In3Al3P5As (Cm, monoclinic), on the lattice of In3Al3P5Sb
functional: HSE
computed smallest direct gap: 2.090 eV

Sr2NBr (R3m)
functional: PET-OMat-S (machine-learned potential)
remark: without LO-TO splitting
highest zone-center phonon frequency: 364 cm-1

V3S2 (I4/mmm)
functional: HSE
density of states within about 0.2 eV of the Fermi level: 0.601 states/eV per atom

Ba2IrCu (R3m, rhombohedral)
functional: optPBE-vdW
volume: 35.2 Å³/atom